Computed values

Within r2SCAN on HSE06 geometries, Nb_Zr–Fᵢ in baddeleyite (ZrO₂) (charge -2, spin 1, about C1 symmetry, nucleus: Nb with 7 O at 2.07 to 2.35 Å, part of the defect and with the most spin) (remark: transition-metal guests' couplings missed their lab check; much of the isotropic part may be the PAW potential's error; the PAW potential put a test molecule's isotropic part far off; the orbital term is left out, and may be large; in a test radical the isotropic part was over 25% off the all-electron value) is found to have an isotropic ⁹³Nb hyperfine coupling a of -225 MHz.